Calculated properties

DFT-PBEsol run on tetragonal Y2ScCu3 (P4/mmm, No. 123) finished: elastic constant C33 = 133.6 GPa, elastic constant C44 = 40.17 GPa, Poisson's ratio (Hill average) = 0.301, longitudinal speed of sound in a polycrystal = 4.706 km/s, transverse speed of sound in a polycrystal = 2.509 km/s, elastic Debye temperature = 313.5 K
DFT-PBEsol run on tetragonal Pt4Pd4Zn (I4/mmm, No. 139) finished: elastic constant C33 = 290.9 GPa, elastic constant C44 = 89.35 GPa, Poisson's ratio (Hill average) = 0.361, longitudinal speed of sound in a polycrystal = 4.508 km/s, transverse speed of sound in a polycrystal = 2.102 km/s, elastic Debye temperature = 288.4 K
DFT-r2SCAN run on tetragonal MgSeO4 (I-4, No. 82) finished: elastic constant C33 = 17.86 GPa, elastic constant C44 = 5.51 GPa, Poisson's ratio (Hill average) = 0.272, longitudinal speed of sound in a polycrystal = 2.926 km/s, transverse speed of sound in a polycrystal = 1.638 km/s, elastic Debye temperature = 205.2 K
DFT-PBEsol run on tetragonal BaMg3La2 (P4/mmm, No. 123) finished: elastic constant C33 = 39.43 GPa, elastic constant C44 = 29.31 GPa, Poisson's ratio (Hill average) = 0.243, longitudinal speed of sound in a polycrystal = 3.531 km/s, transverse speed of sound in a polycrystal = 2.058 km/s, elastic Debye temperature = 212.7 K
DFT-PBEsol run on tetragonal Sn4PSe3 (I4/mmm, No. 139) finished: elastic constant C33 = 129.3 GPa, elastic constant C44 = 14.87 GPa, Poisson's ratio (Hill average) = 0.308, longitudinal speed of sound in a polycrystal = 3.940 km/s, transverse speed of sound in a polycrystal = 2.076 km/s, elastic Debye temperature = 236.8 K
DFT-PBEsol run on rhombohedral PtAgBi6 (R-3, No. 148) finished: elastic constant C33 = 61.85 GPa, elastic constant C44 = 21.47 GPa, Poisson's ratio (Hill average) = 0.371, longitudinal speed of sound in a polycrystal = 2.676 km/s, transverse speed of sound in a polycrystal = 1.212 km/s, elastic Debye temperature = 134.4 K
DFT-PBEsol run on tetragonal Ti4MoCo3 (P4/mmm, No. 123) finished: elastic constant C33 = 324.3 GPa, elastic constant C44 = 49.10 GPa, Poisson's ratio (Hill average) = 0.372, longitudinal speed of sound in a polycrystal = 6.005 km/s, transverse speed of sound in a polycrystal = 2.708 km/s, elastic Debye temperature = 383.6 K
DFT-PBEsol run on tetragonal TaV2Ga (P4/mmm, No. 123) finished: elastic constant C33 = 303.2 GPa, elastic constant C44 = 87.06 GPa, Poisson's ratio (Hill average) = 0.295
DFT-PBEsol run on hexagonal Zr6Al2P (P-62m, No. 189) finished: elastic constant C33 = 171.1 GPa, elastic constant C44 = 61.62 GPa, Poisson's ratio (Hill average) = 0.293, longitudinal speed of sound in a polycrystal = 5.779 km/s, transverse speed of sound in a polycrystal = 3.125 km/s, elastic Debye temperature = 383.4 K
DFT-PBEsol run on hexagonal Sc3Ru3BP2 (P-62m, No. 189) finished: elastic constant C33 = 250.7 GPa, elastic constant C44 = 134.1 GPa, Poisson's ratio (Hill average) = 0.244, longitudinal speed of sound in a polycrystal = 7.124 km/s, transverse speed of sound in a polycrystal = 4.143 km/s, elastic Debye temperature = 571.0 K
DFT-PBEsol run on rhombohedral In3Al2N4As (R3m, No. 160) finished: elastic constant C33 = 239.1 GPa, elastic constant C44 = 37.09 GPa, Poisson's ratio (Hill average) = 0.344, Vickers hardness (empirical estimate) = 6.475 GPa, longitudinal speed of sound in a polycrystal = 5.643 km/s, transverse speed of sound in a polycrystal = 2.755 km/s
DFT-PBEsol run on tetragonal Co4CuAl5 (P4/mmm, No. 123) finished: elastic constant C33 = 261.3 GPa, elastic constant C44 = 141.8 GPa, Poisson's ratio (Hill average) = 0.241, longitudinal speed of sound in a polycrystal = 7.241 km/s, transverse speed of sound in a polycrystal = 4.228 km/s, elastic Debye temperature = 617.5 K